Computed values

HISS predicts that Sr2OTe (space group P4/nmm) has a calculated widest gap near the Fermi level of 3.192 eV and a calculated gap between filled and empty levels of 3.192 eV.